We ran rev-vdW-DF2 on trigonal Hf₄SnS₇Se₃ in P3m1, no. 156 (+2.4% [11-20] uniaxial strain) and found that its E_strain is 4.776 meV per atom and its uniaxial tensile stress (negative in compression) is 2.786 GPa.
We ran MACE-MPA-0 (machine-learned potential) on hexagonal Fe₂CoPd in P-6m2, no. 187 and found that its E_f is 0.07 eV per atom.
We ran rVV10 on rhombohedral CoSnBi in R-3m, no. 166 and found that its bulk modulus B0 is 61 GPa.
When rhombohedral Nb₃Ru₄In in R-3m, no. 166 is calculated with r2SCAN, the density of states N(E) averaged over approximately EF ± 0.2 eV is 0.999 states/eV per atom, the modulus of rigidity (Hill average) is 36.79 GPa, the E_VRH is 104.7 GPa, the elastic stiffness constant C11 is 329.4 GPa, the elastic stiffness constant C12 is 186.4 GPa and the elastic stiffness constant C13 is 163.1 GPa.